Calculated properties

Task: estimate the HSE06 + Boltzmann transport with a constant relaxation time result for Ca1 Ge2 Pt2 (space group P4/nmm) (r2SCAN structure) (remark: the same calculation in r2SCAN missed its lab check on Hall coefficients for a constant mean free path; the mean Hall coefficient's sign depends on the scattering that is assumed; so anisotropic that a polycrystal's value can lie far from the mean).
Answer: initial slope dρ_H/dB of the ordinary Hall resistivity for B ∥ a at 295 K (negative if electron-like) 0.378 ×10⁻¹⁰ m³/C, 295 K low-field ordinary Hall coefficient (B along c, electrons negative, holes positive) -0.294 ×10⁻¹⁰ m³/C and ordinary RH at 295 K (low-field limit, directional average, negative if electron-like) 0.154 ×10⁻¹⁰ m³/C

Q: What does DFT (r2SCAN) give for P7 Ru12 Sc2 (space group P-6) (r2SCAN structure)?
A: The G/A (ballistic) across (0001) is 0.418 ×10¹⁵ S/m², the G/A (ballistic) across (10-10) is 0.183 ×10¹⁵ S/m², the G/A (ballistic) across (11-20) is 0.185 ×10¹⁵ S/m² and the G/A (ballistic) across (10-11) is 0.387 ×10¹⁵ S/m².

Q: What does transition-state theory on optB88-vdW//r²SCAN+rVV10 give for H2 adsorbed on bare tetragonal W2N(001), of the β-Mo2N type (1.46 nm² cell) (remark: not checked against measurements; its electronic state is in doubt; the adsorbed molecule has a nearly broken bond; the slab has a lower form)?
A: The Arrhenius desorption activation energy of the intact molecule at 250 °C is 0.55 eV, the log10 of the molecular desorption rate constant in s⁻¹ at 150 °C is 8.9, the log10 of the molecular desorption rate constant in s⁻¹ at 250 °C is 10.2, the log10 of the molecular desorption rate constant in s⁻¹ at 350 °C is 11.0 and the log10 of the molecular desorption rate constant in s⁻¹ at 450 °C is 11.6.

Task: estimate the RPA+rSE@PBEsol//r²SCAN+rVV10 result for SiH4 adsorbed on bare monoclinic HfO2(001) (coverage 0.95 per nm², intact) (remark: not checked against measurements; the surface is metastable, as it has a lower form; at best metastable, as a reacted form is lower in r2SCAN+rVV10; a bond of the surface opens).
Answer: ΔE_ads (negative means binding) -1.49 eV

Task: estimate the HSE06 (relaxed in HSE06) result for F on O's site in amorphous In-Ga-Zn oxide (In:Ga:Zn = 2:1:1) (remark: a learned potential made the glass; not checked against measurements; some sites trap no further electrons; some of its traps are shallow in r2SCAN, and may ionise in a larger cell).
Answer: spread (1σ) of the +1/-1 defect transition level over sites 0.36 eV

Q: What does rev-vdW-DF2 give for Al(Me-amd)(C2H5)2* → Al(C2H5)2* + Me-amd* on Al/Rh-terminated RhAl(110) (Me-amd: N,N'-dimethylacetamidinate) (remark: this method puts whole depositions too far uphill)?
A: The energy change of the surface reaction, each species adsorbed on its own is 0.08 eV.

Q: What does PBEsol (partly with r²SCAN force constants) + T-matrix give for Ba on C's site in C (space group Fd-3m) (neutral) (remark: not checked against measurements; from a small supercell, whose images affect the defect strongly)?
A: The resonance frequency for phonon scattering is 5.2 THz.

Task: estimate the transition-state theory on HSE06-D3(BJ)//r²SCAN+rVV10 result for MoO2Cl2 adsorbed on a full inhibitor layer of aniline (bound by aniline + OH* → C6H6N* + H2O; 4.3 per nm²), less one molecule per cell, on a-InGaZnO4 (6.9 OH/nm²) (1.16 nm² cell) (remark: not checked against measurements; one patch of a glass that a learned potential made; the slab has a lower form; with estimated vibrations).
Answer: Arrhenius desorption activation energy of the intact molecule at 400 °C 1.08 eV, log10 of the molecular desorption rate constant in s⁻¹ at 250 °C 6.5, log10 of the molecular desorption rate constant in s⁻¹ at 400 °C 8.9 and log10 of the molecular desorption rate constant in s⁻¹ at 550 °C 10.3